First-principles data

When Co5Pd3 [P4/mmm] is calculated with r²SCAN, the largest site-resolved magnetic moment is 2.13 μB, the magnetization is 1.25 T, the abs(P(EF)) is 62 % and the energy gain of the FM state over the most stable alternative spin configuration is 35 meV per magnetic atom.